Formula	Symmetry	Functional	Cell volume per atom [Å³/atom]
Cd4S5Zn	R3m, No. 160	HSE06	24.4
GaNi3	P6_3/mmc, No. 194	r2SCAN	11.1